First-principles data

DD-PBE0 gives a substitutional nitrogen impurity (N_O) in amorphous InGaZnO4 prepared by melt quenching at 270 K/ps (former O site (originally Ga/Ga/In/Zn neighbors at 1.87/1.92/2.18/2.22 Å), EF at CB edge, vs. 1/2 N2 and 1/2 O2) (remark: a learned potential made the glass; not checked against measurements, and a related check on crystals missed; a single hole may be bound too weakly; one site in one model; may include the glass's own relaxation) an E_form, charge state 0 of 4.86 eV. RPBE predicts that diffusion of the Si vacancy along the coincidence interface of tetragonal WSi2(110) with Ta-terminated WC-type TaN(0001) (matched at 4:9 surface cells, rotated by 0.2°, TaN strained by 3.1% and 2.3%) (remark: the same calculation in r2SCAN missed its lab check; an idealized interface) has a barrier height for diffusive migration along [-111] of 0.92 eV, an Ea for in-plane migration perpendicular to [-111] of 1.18 eV, a lowest-direction migration energy relative to bulk of 0.30 eV and a migration barrier in the easiest direction minus the bulk's, plus the segregation energy of -0.87 eV. DFT-PBEsol predicts that a B interstitial in β-silicon nitride (ground-state configuration along the migration path) (remark: not checked against measurements) has a charge-state +1 relaxation volume, Fermi level pinned to the valence band edge of 6.7 Å3 and a relaxation volume at charge +1, Fermi level at the bottom of the conduction band of 8.8 Å3. DFT (r2SCAN) predicts that antipolar orthorhombic Pbca HfO2 with a barium cation fraction of 3.12% and a compensating oxygen-vacancy concentration of 1.56% of O sites (epitaxially strained to the (001) plane of the polar phase at 0% biaxial strain, in its own lowest-energy orientation, single Hf31BaO63 SQS) (remark: not checked against measurements) has a min(apc, bpc, cpc) of 5.033 Å, an intermediate-length cell edge in the pseudocubic setting of 5.085 Å and a longest pseudocubic lattice parameter of 5.269 Å. r²SCAN+rVV10 predicts that a top Mg atom (originally bonded to 5 F) carrying 1 HCOO (the surface has 1 F fewer) on MgF2(110) (1.58 nm² cell) has an atoms-in-molecules (AIM) Bader charge of Mg of 1.79 e, a net Bader charge of all ligands of -0.87 e, an outward displacement Δz of the magnesium atom of 0.15 Å, a smallest bond length linking the magnesium atom to the surface of 2.00 Å and a residual coordination number of the Mg atom to the surface of 5. PBE0-D3(BJ)/SMD//B3LYP-D4 gives the aqueous reaction HF + Si(NH2)4 → NH3 + SiF(NH2)3 (undissociated molecules at 1 mol/L in pure water, no explicit solvent) (remark: checked against only a few measurements; the continuum hydrates HF too weakly) a Gibbs free energy of reaction at 25 °C of -93.3 kJ/mol. HSE06-D3(BJ)//r²SCAN+rVV10 gives the ligand transfer F* + SiHCl(CH3)2 → Cl* + SiHF(CH3)2, which hands Cl to a top Ga atom (originally bonded to 3 F and 2 O) on fluorinated (010)-oriented beta-phase Ga2O3, fluorine areal density 11.6×10¹⁴ cm⁻² (surface unit cell of 1.37 nm²) (remark: not checked against measurements; the ligand ends on another atom; the surface is metastable, as it has a lower form) a ΔE_rxn (separated reactants → separated products) of -0.74 eV. r²SCAN with HSE06 band edges predicts that Co incorporated on the B sublattice in c-boron phosphide (remark: this method missed its lab check) has a maximum stable charge state, q_max of 1 e and a minimum stable charge state of -1 e. DFT (r2SCAN) predicts that Ru-site Mo in amorphous Ru50Ta50 (mean across local environments, one per site) (remark: not checked against measurements; a learned potential made the glass; only 2 sites gave a value) has an energy of substitution with Mo and Ru chemical potentials taken from the bulk elements of 0.71 eV. DFT (r2SCAN) predicts that a Zn atom (bonded to 4 O at 1.96 to 2.04 Å) in non-crystalline In–Ga–Zn oxide with [In]:[Ga]:[Zn] = 3:1:1 (quenched, defect-free, sample ID 4) (remark: such values missed their lab check; a learned potential made the glass) has a ⁶⁷Zn quadrupolar coupling constant C_Q of 20.6 MHz and a quadrupole asymmetry parameter η of 0.44. scalar-relativistic LDA predicts that the isolated neutral Ca–Mn diatomic system (lowest electronic state found, unrestricted calculation) (remark: unlike r2SCAN's) has a N↑ − N↓ at 2.4 Å separation of 3. RPBE on r²SCAN geometries predicts that Si migration by the vacancy mechanism in Cu (Fm-3m) (on Cu's site, paired with a vacancy of Cu) (remark: the same calculation in r2SCAN missed its lab check on differences between solutes) has an activation energy for diffusion including vacancy formation, thermal equilibrium vacancies of 1.49 eV and a Q at fixed vacancy concentration of 0.53 eV. PBE0-D3(BJ)//ωB97X-D3(BJ) predicts that dissociative ionization of gaseous PH(NH2) by electron impact to give PH + NH2⁺ + 2 e⁻ (remark: not checked against measurements; a structure keeps a stray imaginary mode) has a reaction threshold energy from thermochemistry at 0 K of 14.38 eV. r²SCAN+rVV10 gives layered hexagonal (held flat) ZnO with Cd on 33.3% of the cation sites (stress-free, one quasi-random Zn32Cd16O48 cell) an effective CN of Zn of 4.2, a mean bond length around Zn of 2.031 Å, an effective CN of Cd of 4.8, a mean bond length around Cd of 2.225 Å, an effective CN of O of 4.2 and a mean bond length around O of 2.083 Å. ωB97M-V//ωB97X-D3(BJ) predicts that the capture of a free electron by vapor-phase NbO(NH2)3 with dissociation to NbO(NH2)2⁻ + NH2 (remark: not checked against measurements; a structure keeps a stray imaginary mode) has a reaction threshold energy from thermochemistry at 0 K of 3.37 eV. DFT (LDA) gives α-PbO2-structured TiO2 with 1 Gd_Ti and 1 Ta_Ti substitutions in 8 formula units (most stable arrangement identified, cell fully relaxed at 0 GPa) (remark: the same calculation in r2SCAN+rVV10 missed its lab check; the α-PbO2-type cell is partly reconstructed; these methods wrongly put other TiO2 phases below rutile; the α-PbO2-type cell's phonons weren't tested) a total energy with respect to the rutile phase of -149.5 meV per formula unit.